Task: estimate the DFT (PBEsol) result for RaNiBr6 (space group R-3m).
Answer: DOS within ~0.2 eV of EF 0.411 states/eV per atom

Task: estimate the hybrid DFT (HSE06) result for Cs2HgSnSe4 (space group I-4).
Answer: theoretical electronic band gap 1.77 eV

Task: estimate the hybrid DFT (HSE06) result for Cu3Cd (space group Pm-3m).
Answer: theoretical electronic band gap 0.00 eV

Task: estimate the DFT (r2SCAN) result for ZnIn2SiO6 (space group R3).
Answer: minimum optical phonon frequency ω_min at the Γ point (imaginary modes negative) 112.1 cm⁻¹, ⟨ε∞⟩ 4.072, orientationally averaged refractive index in the long-wavelength limit 2.018 and optical birefringence (extraordinary minus ordinary) -0.064

Task: estimate the hybrid DFT (HSE06) result for ZnGePAs (space group R3m).
Answer: DOS within ~0.2 eV of EF 0.014 states/eV per atom, polycrystalline shear modulus in the Voigt-Reuss-Hill approximation 42.03 GPa, VRH Young's modulus 104.4 GPa, C11 143.0 GPa, C12 49.41 GPa and C13 25.54 GPa

Q: What does DFT (r2SCAN) give for CaMnSe2O8 (space group C2/m)?
A: The formation energy per atom is -1.49 eV atom⁻¹.

Q: What does DFT (r2SCAN) give for Sc3In3GaN7 (space group R3m) (under biaxial strain of +1% in the (0001) plane)?
A: The mean atomic volume is 11.8 Å3/atom.

Task: estimate the DFT (PBEsol) result for BaSr3AsBiO (space group I4mm).
Answer: hole eff. mass (directional harmonic avg.) 0.235 m_0, polycrystalline shear modulus in the Voigt-Reuss-Hill approximation 26.53 GPa, VRH Young's modulus 65.50 GPa, C11 87.36 GPa, C12 27.35 GPa and C13 21.66 GPa

Q: What does HSE06+D3(BJ) give for Na2PtBr6 (space group R-3)?
A: The C33 is 25.07 GPa, the C44 is 10.66 GPa, the highest Γ-point phonon frequency of the simulation cell is 243.4 cm⁻¹ and the ν_VRH is 0.277.

Q: What does HISS give for Ca2PtNiGe2 (space group P-4m2)?
A: The mean atomic volume is 20.3 Å3/atom.

Task: estimate the DFT (r2SCAN) result for PbSi5C6 (space group P-4m2).
Answer: density 5.079 g/cm³, average nearest-neighbour interatomic distance 1.925 angstrom, unit-cell parameter a 3.173 angstrom, unit-cell parameter c 13.63 angstrom and average Pb-site bond length (4 nearest neighbors) 2.208 angstrom

Q: What does r²SCAN+SOC give for In2AlNSb2 (space group I-4m2)?
A: The mean atomic volume is 25.6 Å3/atom.